Simulation summary

* θ-Al2O3 (C2/m, #12): r2SCAN+U net spin moment 0.00 μB per atom